Within r2SCAN, YScPt2 [P21/m] is found to have a spectral extent of optical hyperbolicity of 0.00 eV and a mean ε2 over 800–2500 nm (interband only, no Drude term) of 31.